Computed values

compound  space group  system  theory  remark  result
trigonal Cu2Ga2Sn  P-3m1, trigonal  -  PET-OMat-S (machine-learned potential)  -  formation energy 0.0 eV per atom
BaSrICl3  R3m  -  HSE06  doubtful: the cell and its end members may not have kept one structure  energy of mixing from BaSrCl4 and BaSrI4 in the R-3m structure 11.58 meV/atom
rhombohedral ScAgSSe  R3m, rhombohedral  -  HSE06  -  lattice constant a 3.863 Å; lattice constant c 20.89 Å; density 4.867 g/cm³; mean distance to the nearest neighbour 2.553 Å
SrCa4O5  C2/m  +0.8% biaxial strain in the (001) plane  vdW-DF3-opt2  -  calculated band gap 3.5 eV
rhombohedral Al5NAs4  R3m, rhombohedral  -  r2SCAN  -  density 3.686 g/cm³; mean distance to the nearest neighbour 2.283 Å; lattice constant a 3.851 Å; lattice constant c 47.22 Å; mean distance from the Al site to its first shell of neighbours 2.355 Å
Hf2NbZn  P4/mmm  -  MS-B86bl  -  volume 19 Å³ per atom
monoclinic CaCd2C3N6  C2/m, monoclinic  -  LDA  -  electron effective mass 0.84 electron masses
rhombohedral Y2VCu3  R-3m, rhombohedral  same cell size and shape as Y2VIr3  r2SCAN  -  magnetic moment 0.6 μB per atom
PdAg3  Pm-3m  -  PET-OMAD-S (machine-learned potential)  -  formation energy 0.0 eV per atom
trigonal Mg2Al2Te4Se  P-3m1, trigonal  +0.5% uniaxial strain parallel to [1-100]  vdW-DF2  -  energy relative to the unstrained cell 0.118 meV/atom; uniaxial stress, positive in tension 0.235 GPa
trigonal thallium aluminum molybdate  P-3m1, trigonal  same cell size and shape as CsAlMo2O8  r2SCAN  -  calculated smallest direct gap 4.349 eV
Pt6Al2B  Fm-3m  -  HSE06  doubtful: it includes the strain energy of another functional's geometry  formation energy -0.7 eV per atom
trigonal KNaSbH  P3m1, trigonal  -  HISS  -  elastic Debye temperature 171.2 K
NaAlPo2  I4/mcm  -  LDA  -  electron effective mass 0.08 electron masses
monoclinic Ge2BiGaTe5  Cm, monoclinic  same cell size and shape as Ge2BiSbTe5  PET-OMat-S (machine-learned potential)  -  lowest optical phonon at the zone centre (negative if imaginary) -92.97 cm⁻¹
trigonal CaCo2As2  P-3m1, trigonal  -  r2SCAN  -  density of states within about 0.2 eV of the Fermi level 0.786 states/eV per atom
tetragonal IrCuMg4  P4/mmm, tetragonal  -  HSE06  -  elastic constant C33 76.30 GPa; elastic constant C44 14.56 GPa; Poisson's ratio (Hill average) 0.331; longitudinal speed of sound in a polycrystal 4.050 km/s; transverse speed of sound in a polycrystal 2.036 km/s; elastic Debye temperature 248.6 K
tetragonal YCuOS  P4/nmm, tetragonal  -  CAM-B3LYP  -  calculated smallest direct gap 5.951 eV
rhombohedral CdHg4S3Te2  R3m, rhombohedral  -  PET-MAD-S 1.6 (machine-learned potential)  -  volume 30 Å³ per atom
hexagonal Nb3W3Ge2Si  P-62m, hexagonal  -  LDA  -  density of states within about 0.2 eV of the Fermi level 0.387 states/eV per atom
AgCu2  I4/mmm  -  r2SCAN  -  calculated band gap 0.0 eV
rhombohedral W2NiAl3  R-3m, rhombohedral  -  r2SCAN  -  lattice constant a 4.991 Å; lattice constant c 11.36 Å; density 10.32 g/cm³; mean distance to the nearest neighbour 2.499 Å; mean distance from W to its 16 nearest neighbours 2.890 Å
orthorhombic AuCu2Al  Pmmm, orthorhombic  -  MN15-L  -  density of states within about 0.2 eV of the Fermi level 0.295 states/eV per atom; mean Fermi velocity 9.888 10⁵ m/s
ZnLaScCd  F-43m  -  HSE03  -  density of states within about 0.2 eV of the Fermi level 0.934 states/eV per atom; mean Fermi velocity 3.446 10⁵ m/s